- Sc2Sn2O7 (space group Fd-3m), pressurized to 3 GPa: DFT-PBE theoretical smallest direct gap 2.814 eV
- ordered Sn1.5Ge1.5N4 (space group R3): HSE06@PBE theoretical smallest direct gap 1.829 eV
- Be3ZnO3Se (space group Pm), under uniaxial strain of -1.5% in the [100] direction: DFT-PBE theoretical smallest direct gap 0.730 eV
- ordered Na0.5Li0.5NbS3 (space group R3): DFT-PBEsol theoretical smallest direct gap 0.770 eV
- Ti2ZrSnO8 (space group I-4), under uniaxial strain of -1.2% in the [001] direction: DFT-PBEsol theoretical smallest direct gap 2.387 eV
- ordered Hf0.5Zr0.5O2 (space group C2/m): DFT-r2SCAN theoretical smallest direct gap 4.927 eV
- SrPbZr2O6 (space group Pmm2), -3.6% uniaxial deformation along [010], cell otherwise fixed: HSE06@PBE (remark: doubtful: the step to a band edge, which was taken from another method's bands, may not hold here) theoretical smallest direct gap 5.038 eV
- Na2FBr (space group Pmmn), -2.4% biaxial strain in (100), no Poisson relaxation: DFT-PBE theoretical smallest direct gap 3.471 eV
- AlB3N4 (space group P-4m2), -3% biaxial strain in the (110) plane: PBE0@PBE theoretical smallest direct gap 5.240 eV
- Be5CdO6 (space group Cm): HSEsol theoretical smallest direct gap 4.185 eV
- ordered Cd0.75Zn0.25Se (space group P21), under uniaxial strain of +0.5% in the [001] direction: DFT-PBEsol theoretical smallest direct gap 0.661 eV
- SnSiP2 (space group R3m): HSE06@PBE theoretical smallest direct gap 1.843 eV